Task: estimate the r²SCAN with HSE06 band edges result for largely disordered Pd3Ba on amorphous HfO2 (remark: a learned potential made the glass; doubtful).
Answer: barrier height ΦBp 3.862 eV

Task: estimate the r²SCAN+rVV10 with HSE06 band edges result for the In(101)/1L-BiOI contact (remark: this method failed a lab check: a barrier's change between two contacts, against spectra).
Answer: barrier height ΦBp 2.468 eV